First-principles data

diamond cubic Si (Fd-3m), B on Si's site next to S on Si's site, charge +1, C3v symmetry
functional: RPBE at r2SCAN's lattice
mean B–Si distance over 3 neighbors of the defect B atom in a 64-site cell with one k-point: 2.042 Å
mean S–Si distance over 3 neighbors of the defect S atom in a 64-site cell with one k-point: 2.343 Å

4H-SiC, B_{C}-F_{C} pair, 4H polytype, charge +2, Cs symmetry
functional: r2SCAN
average B–Si bond length over 3 bonds to the defect B: 1.887 Å
F-Si bond distance at the defect site: 1.825 Å
total spin moment m_spin: 0 μB